{"formula": "a single Ni adatom on Al(110)", "xc": "transition-state theory on RPBE with r2SCAN+rVV10's prefactor", "remark": "the same calculation in r2SCAN+rVV10 missed its lab check on barriers; the adatom is metastable, as it's lower once it enters or rearranges the surface", "hopping rate per path in the second easiest direction at 25 °C [s⁻¹]": 2.6e-09, "hopping rate per path in the second easiest direction at 100 °C [s⁻¹]": 4.6e-05, "hopping rate per path in the second easiest direction at 250 °C [s⁻¹]": 3.1, "hopping rate per path in the second easiest direction at 400 °C [s⁻¹]": 1500}
{"formula": "gas-phase silylation Cu(dmap)2 + SiH2Cl2 → Cu(SiHCl2)(dmap) + Hdmap", "case": "Hdmap: 1-dimethylamino-2-propanol, dmap: 1-dimethylamino-2-propoxide", "xc": "PBE0-D3(BJ)//ωB97X-D3(BJ)", "remark": "not checked against measurements", "transition-state enthalpy at 298 K relative to the separated reactants, doublet path, step 1 of 2 [kJ mol⁻¹]": 21.1}